First-principles data

r2SCAN meta-GGA run on NiRuSi (space group Pnma) finished: 3d orbital population per Ni atom (occupied states) = 8.9, normalized first moment of the occupied Ni 3d projected density of states about EF = -2.40 eV, 4d orbital population per Ru atom (occupied states) = 7.5, normalized first moment of the occupied Ru 4d projected density of states about EF = -2.80 eV, 3p orbital population per Si atom (occupied states) = 2.8, normalized first moment of the occupied Si 3p projected density of states about EF = -4.72 eV
r2SCAN meta-GGA run on EuAuIn (space group Pnma) finished: 5s orbital population per In atom (occupied states) = 1.2, normalized first moment of the occupied In 5s projected density of states about EF = -5.70 eV, 5p orbital population per In atom (occupied states) = 2.2, normalized first moment of the occupied In 5p projected density of states about EF = -2.49 eV
r2SCAN meta-GGA run on ZrFe2P2 (space group P-3m1) finished: 4d orbital population per Zr atom (occupied states) = 3.2, normalized first moment of the occupied Zr 4d projected density of states about EF = -3.21 eV, 3d orbital population per Fe atom (occupied states) = 6.9, normalized first moment of the occupied Fe 3d projected density of states about EF = -2.58 eV, 3p orbital population per P atom (occupied states) = 3.9, normalized first moment of the occupied P 3p projected density of states about EF = -4.75 eV
r²SCAN+rVV10 run on C2H4CdIN5 (space group P21/c) finished: 4d orbital population per Cd atom (occupied states) = 10, VBM-referenced center of mass of the occupied Cd 4d partial DOS = -7.73 eV, 2p orbital population per C atom (occupied states) = 1.9, VBM-referenced center of mass of the occupied C 2p partial DOS = -6.70 eV, 2p orbital population per N atom (occupied states) = 3.9, VBM-referenced center of mass of the occupied N 2p partial DOS = -5.33 eV
r2SCAN meta-GGA run on Mg2Ag3Au3 (space group Immm) finished: 4d orbital population per Ag atom (occupied states) = 9.9, normalized first moment of the occupied Ag 4d projected density of states about EF = -4.95 eV, 5d orbital population per Au atom (occupied states) = 9.8, normalized first moment of the occupied Au 5d projected density of states about EF = -4.63 eV
r²SCAN+U run on TiSb3(PO4)6 (space group R3) finished: 3p orbital population per P atom (occupied states) = 1.0, VBM-referenced center of mass of the occupied P 3p partial DOS = -7.91 eV, 2p orbital population per O atom (occupied states) = 4.9, VBM-referenced center of mass of the occupied O 2p partial DOS = -5.57 eV
r2SCAN meta-GGA run on half-Heusler URhSb finished: 5s orbital population per Sb atom (occupied states) = 1.4, normalized first moment of the occupied Sb 5s projected density of states about EF = -9.84 eV, 5p orbital population per Sb atom (occupied states) = 3.3, normalized first moment of the occupied Sb 5p projected density of states about EF = -3.15 eV
r²SCAN+rVV10 run on C8H4BrNO3 (space group Pna21) finished: 2p orbital population per N atom (occupied states) = 3.7, VBM-referenced center of mass of the occupied N 2p partial DOS = -6.33 eV, 4p orbital population per Br atom (occupied states) = 5.0, VBM-referenced center of mass of the occupied Br 4p partial DOS = -2.20 eV